Calculated properties

We ran r²SCAN on tetragonal BaMgZn (space group No. 129) (fixed BaMgAu cell) and found that its Drude plasma energy (mean over directions) is 3.956 eV, its Drude plasma energy (in the basal plane) is 4.624 eV, its Drude plasma energy (along c) is 2.050 eV, its resistivity times mean free path, ρλ (mean over directions) is 17.60 10⁻¹⁶ Ω m², its resistivity times mean free path, ρλ (in the basal plane) is 13.04 10⁻¹⁶ Ω m² and its resistivity times mean free path, ρλ (along c) is 58.63 10⁻¹⁶ Ω m².

When MgZn7O8 (space group P3m1) (-1.5% biaxial strain in the (0001) plane) is calculated with PBEsol (remark: doubtful), the static dielectric constant is 9.2.

We ran HSE06 on tetragonal Li4HfS4 (space group No. 121) and found that its volume is 21.9 Å³/atom.

When rhombohedral AlBN2 (space group No. 160) (at 6 GPa) is calculated with r²SCAN, the change in volume is -2.167 %.

We ran PET-OMat-S (machine-learned potential) on trigonal YAlN2 (space group No. 156) and found that its elastic constant C44 is 37.96 GPa, its Poisson's ratio (Hill average) is 0.357, its longitudinal speed of sound in a polycrystal is 6.663 km/s, its transverse speed of sound in a polycrystal is 3.143 km/s and its elastic Debye temperature is 432.0 K.

When BSe (space group R3m) is calculated with rev-vdW-DF2, the volume is 16.2 Å³/atom.

We ran MACE-MPA-0 (machine-learned potential) on HfSn2 (space group Cmcm) (-1.5% biaxial strain in the (001) plane) and found that its lowest optical phonon at the zone centre (negative if imaginary) is 63.80 cm⁻¹.

We ran AM05 on cubic Ag3TaSe4 (space group No. 215) and found that its formation energy is -0.41 eV/atom.

When cubic SrAg5 (space group No. 216) (fixed LaAg5 cell) is calculated with PBEsol, the phonon-limited resistivity at 300 K is 15.1 μΩ cm.

We ran PBEsol on monoclinic SrMoO4 (space group No. 11) and found that its formation energy is -2.54 eV/atom. In experiments on SrMoO4 (I41/a), the formation enthalpy is -370.3 kcal/mol (298 K).

We ran PET-MAD-S 1.6 (machine-learned potential) on tetragonal PdAl5 (space group No. 140) and found that its volume is 16.7 Å³/atom.

When cubic V7Ge (space group No. 200) is calculated with MACE-MPA-0 (machine-learned potential) (remark: without LO-TO splitting), the highest zone-center phonon frequency is 174 cm-1.

We ran GAM on orthorhombic BeHgZnTe3 (space group No. 44) and found that its formation energy is -0.02 eV/atom.

When double perovskite LiBa2ReO6 is calculated with vdW-DF3-opt2, the volume is 13.4 Å³/atom.

When monoclinic GeSi3 (space group No. 9) (under uniaxial strain of +1.5% in the [100] direction) is calculated with r²SCAN, the calculated band gap is 0.00 eV.

We ran MACE-MPA-0 (machine-learned potential) on tetragonal HfPdCuSi2 (space group No. 119) (remark: without LO-TO splitting) and found that its highest zone-center phonon frequency is 507 cm-1.

We ran r²SCAN on rhombohedral Ga2AlIn2Sb5 (space group No. 160) (remark: without LO-TO splitting) and found that its highest zone-center phonon frequency is 318 cm-1.

We ran HSE06 on tetragonal Sc2PSe (space group No. 123) (fixed Sc2AsSe cell) and found that its calculated band gap is 0.00 eV.

We ran LDA on hexagonal LaGaAl (space group No. 187) and found that its elastic Debye temperature is 362.3 K.

We ran PBEsol on monoclinic LuInTa2O8 (space group No. 8) (remark: doubtful) and found that its mean electron effective mass is 0.82 m_e.

We ran MS-B86bl on tetragonal TlK4CuO2S (space group No. 123) and found that its volume is 28.8 Å³/atom.

We ran HSE06 on tetragonal Sr2ZnMoO6 (space group No. 87) and found that its calculated smallest direct gap is 3.901 eV.

When rhombohedral ScGaN2 (space group No. 166) (under uniaxial strain of -1% in the [0001] direction) is calculated with r2SCAN+rVV10, the calculated smallest direct gap is 3.334 eV.

When rhombohedral Sb2S2Se (space group No. 166) (biaxial ε∥ = -2.25%, (0001) plane) is calculated with r2SCAN+rVV10 (remark: doubtful), the energy relative to the unstrained cell is 9.228 meV/atom.

When MgCu2SiS2Se2 (space group Fmm2) is calculated with PET-OMAD-S (machine-learned potential), the volume is 19.8 Å³/atom.

We ran r²SCAN on hexagonal ZrPdP (space group No. 189) (remark: doubtful) and found that its phonon-limited resistivity at 300 K is 147.6 μΩ cm.

We ran r²SCAN on TaRh2 (space group Cmmm) (+1.6% biaxial strain in the (001) plane) and found that its volume is 15.1 Å³/atom.

We ran HSE06 on Ta4Mo (space group R-3m) (+2.25% uniaxial strain along [11-20]) and found that its density of states within about 0.2 eV of the Fermi level is 0.849 states/eV per atom, its energy relative to the unstrained cell is 5.043 meV/atom and its uniaxial stress, positive in tension is 4.273 GPa.

We ran PBEsol on tetragonal SrCa2LaNi (space group No. 123) and found that its density of states within about 0.2 eV of the Fermi level is 0.779 states/eV per atom, its shear modulus (Hill average) is 17.27 GPa, its Young's modulus (Hill average) is 43.23 GPa, its elastic constant C11 is 50.70 GPa, its elastic constant C12 is 11.50 GPa and its elastic constant C13 is 18.79 GPa.

We ran LDA on ZrNb2ReS8 (space group P3m1) (remark: doubtful) and found that its formation energy is -1.09 eV/atom.

When Y2InCu3O6 (space group C2/m) is calculated with r2SCAN+D3(BJ)-ATM, the volume is 14.7 Å³/atom.

We ran HSE06 on cubic Zr2NiAg (space group No. 225) and found that its calculated band gap is 0.00 eV.